Calculated properties

With DFT-PBE, we obtain for Heusler Rh2MnSi a magnetization M of 1.2 μB per atom. With vdW-DF-cx, we obtain for rhombohedral AgInP2Se6 (No. 146) a magnetization M of 0.0 μB per atom. Calculations on hexagonal PuPd3B2 (No. 191) with DFT-PBE yield a magnetization M of 1.0 μB per atom. With r²SCAN+U, we obtain for Sr2InWO6 (P21/c) a magnetization M of 0.1 μB per atom. Calculations on orthorhombic K3Mg4Se4Br3 (No. 36) with r²SCANh yield a magnetization M of 0.0 μB per atom. Calculations on hexagonal MnMo2N3 (No. 193) with DFT-r2SCAN yield a magnetization M of 0.5 μB per atom. With r²SCAN+U+rVV10, we obtain for Na3MnThCl9 (P321) a magnetization M of 0.0 μB per atom. Calculations on RbVS2 (C2/c) with r²SCAN+rVV10 yield a magnetization M of 0.0 μB per atom. Calculations on LiBe2O2F (Cmc21) with DFT-HSE06 yield a magnetization M of 0.0 μB per atom. Calculations on cubic Sr2TlIn (No. 225) with DFT-r2SCAN yield a magnetization M of 0.0 μB per atom. With DFT-PBEsol, we obtain for orthorhombic YPaPt2 (No. 59) a magnetization M of 0.0 μB per atom. Calculations on MnSc2O4 (Fd-3m) with r²SCAN+U yield a magnetization M of 0.0 μB per atom.